DFT results

compound  space group  functional  result
ordered GeZr0.5Hf0.5O3  P4/mmm, no. 123  DFT-PBEsol  density 6.283 g cm⁻³; average nearest-neighbor distance ⟨d_NN⟩ 2.198 angstrom; lattice parameter a 4.072 angstrom; cell parameter along the c axis 8.146 angstrom; average of the 6 shortest interatomic distances from the Hf site 2.031 angstrom
BaHfH6 (barium hafnium hydride)  C2/m, no. 12  DFT (LDA)  density 7.388 g cm⁻³; average nearest-neighbor distance ⟨d_NN⟩ 2.029 angstrom; lattice parameter a 6.810 angstrom; lattice parameter b 3.353 angstrom; cell parameter along the c axis 7.169 angstrom; β (conventional cell) 117.9 deg